Simulation summary

* orthorhombic H5NCl2 (Imm2, No. 44), under 2 GPa: r2SCAN+D3(BJ) (remark: without LO-TO splitting) highest Γ-point phonon frequency 3286 1/cm
* orthorhombic Zn2PN3 (Cmc2_1, No. 36), uniaxial strain ∥ [100]: -2%: DFT (PBEsol) mean atomic volume 10.3 Å³/atom
* monoclinic TaCoRh (C2/m, No. 12), -1.5% equibiaxial strain in (001), other strain components zero: DFT (r2SCAN) N(E) within ~0.2 eV of EF 0.673 states/eV per atom, ΔE vs. the undeformed cell 12.37 meV per atom, mean in-plane normal stress in the tension-positive convention -10.02 GPa
* SrCO3 (R3m), +0.75% uniaxial strain along [0001]: DFT (r2SCAN) lowest zone-center optical phonon frequency (negative if imaginary) 134.0 1/cm
* rhombohedral Si5C2Ge3 (R3m, No. 160), under 4 GPa: DFT-LDA N(E) within ~0.2 eV of EF 0.159 states/eV per atom
* inverse perovskite Ba3PbO: B3PW91 computed Eg 0.00 eV
* tetragonal CaZnGa2Al (I-4m2, No. 119), +3% isotropic strain within the (001) plane: HISS computed Eg 0.00 eV
* 1T-vanadium(IV) telluride, [1-100], [11-20] shear strain component = +2.25%: DFT (r2SCAN) computed Eg 0.00 eV
* cubic AlGa3Sb4 (P-43m, No. 215): DFT (PBEsol) E_f -0.12 eV atom⁻¹
* AlAsO4 (Cmmm): OFR2 average electron effective mass 0.29 m0
* trigonal In5AlN3As3 (P3m1, No. 156): DFT (PBEsol) K0 82 GPa
* Hg4CdS5 (I-4m2): DFT (r2SCAN) E_f -0.35 eV atom⁻¹